Simulation summary

LAK run on Ru3Pd3Al5Sn in Cmm2, on the lattice of Ru3Pd3Al5Ga finished: average DOS within approximately ±0.4 eV of the Fermi level = 0.200 states/eV per atom
GGA-PBEsol run on WFeB2 in Pnma, -1% uniaxial strain parallel to [001] finished: theoretical electronic band gap = 0.00 eV
DD-RSH-CAM run on CuC2N3 in Pnma, +2% biaxial strain in the (001) plane finished: theoretical minimum direct band gap = 5.865 eV
HSE06+BSE run on SnH3Br in Cmc21 finished: lowest direct exciton binding energy = 1.158 eV, energy of the lowest optically active exciton = 4.074 eV, BSE refractive index at 589 nm = 2.011
PET-OMAD-S (machine-learned potential) run on BaPbAu2As2 in P-3m1, +1.6% biaxial strain in the (11-20) plane finished: mean atomic volume = 25.2 Å3/atom
MACE-MPA-0 (machine-learned potential) run on V2CrIr2CuGa2 in P-4m2 finished: bulk modulus B = 186 GPa
r2SCAN+rVV10 run on Na2SrBe2F8 in R-3m, shear strain of +3.6% between the [11-20] and [1-100] directions (remark: doubtful) finished: hole effective mass (harmonic mean over directions) = 5.147 m_0
PET-OMat-S (machine-learned potential) run on AgCo4MnSe8 in F-43m finished: formation energy from the elements = -0.30 eV per atom
PBEsol+D3(BJ) run on kesterite Cu2CdSnSe4 finished: formation energy from the elements = -0.19 eV per atom
MS-PBEl run on Ba2Mo2NO5 in P4/mmm finished: formation energy from the elements = -2.08 eV per atom
rVV10 run on Na2H16SO12 in P-1, under biaxial strain of +2.25% in the (001) plane finished: E_strained − E_unstrained = 1.300 meV per atom, half-trace of the in-plane stress tensor (compression negative) = 1.048 GPa
SCAN+rVV10 run on AuRhGeS4 in Imma finished: median optical transition energy E_med = 3.244 eV
HSE run on ZnAt2 in I-42d finished: lattice parameter a = 6.710 Å, unit cell dimension c = 11.70 Å, ρ = 6.122 g/cm³, average nearest-neighbour interatomic distance = 2.731 Å
GGA-PBEsol run on La3SnC2 in I4/mmm finished: theoretical electronic band gap = 0.00 eV
LDA run on Ru3Co2 in I4/mmm, -1.2% uniaxial strain parallel to [001] finished: mean atomic volume = 11.8 Å3/atom
HSE run on MgGa2O4 in R3m finished: theoretical minimum direct band gap = 4.347 eV
HSE run on Fe2MnNi in Fm-3m finished: formation energy from the elements = 0.14 eV per atom
Stillinger-Weber (force field) run on Cd3Zn2STe4 in R3m (remark: without LO-TO splitting) finished: highest-frequency Γ mode without LO–TO splitting = 363 cm-1
mBEEF run on Sc3CoGa in P63/mmc finished: average DOS within approximately ±0.2 eV of the Fermi level = 0.811 states/eV per atom
LC-ωPBE run on La2Si2O7 in C2/m, P = 10 GPa finished: theoretical electronic band gap = 11.76 eV
PET-OMat-S+D3(BJ) (machine-learned potential) run on SnBiSe3 in R-3, under biaxial strain of +1.6% in the (0001) plane finished: E_strained − E_unstrained = 3.440 meV per atom, half-trace of the in-plane stress tensor (compression negative) = 1.133 GPa
MACE-MPA-0 (machine-learned potential) run on AuCuSb2O2Se2 in P-4m2 (remark: without LO-TO splitting) finished: highest-frequency Γ mode without LO–TO splitting = 339 cm-1
HSE run on KUCuS3 in Cmcm, +1% uniaxial strain along [001] (remark: doubtful) finished: theoretical electronic band gap = 2.17 eV
optB88-vdW run on HfZrTaSe6 in Cm, constrained to the HfZrTaS6 lattice finished: average DOS within approximately ±0.2 eV of the Fermi level = 0.321 states/eV per atom